First-principles data

1. AlCrVB2 in Cmcm: DFT (PBEsol) formation energy per atom -0.56 eV per atom
2. BiSnCo2Hf2 in P-4m2: DFT (r2SCAN) formation energy per atom -0.32 eV per atom
3. MoNb2O8 in Cmm2: r²SCAN+rVV10 formation energy per atom -2.62 eV per atom
4. Be2Si6H11 in P-1: DFT (r2SCAN) formation energy per atom 0.01 eV per atom
5. W7Ta in Im-3m: DFT (r2SCAN) formation energy per atom -0.06 eV per atom
6. antiperovskite InTi3N: DFT (r2SCAN) formation energy per atom -0.98 eV per atom
7. GeS2F12 in Pnnm: optB86b-vdW formation energy per atom -2.00 eV per atom
8. Cu2SiSe2S in Cmc21: DFT (r2SCAN) formation energy per atom -0.40 eV per atom
9. HfBe2O4 in C222: DFT (r2SCAN) formation energy per atom -3.03 eV per atom
10. Hf2CI2 in P-3m1: DFT (r2SCAN) formation energy per atom -0.95 eV per atom
11. K6Mg3As4S12 in I-43d: hybrid DFT (HSE06) formation energy per atom -0.90 eV per atom
12. SiS2F12 in Pnnm: HSE06+D3 formation energy per atom -2.24 eV per atom
13. BeSiN2 in P-42c: DFT (r2SCAN) formation energy per atom -1.39 eV per atom
14. YbCaSe2 in R-3m: hybrid DFT (HSE06) formation energy per atom -2.19 eV per atom
15. TcNbB2 in Amm2: DFT (r2SCAN) formation energy per atom -0.60 eV per atom
16. Al4InN5 in I-4: r²SCAN+rVV10 formation energy per atom -1.33 eV per atom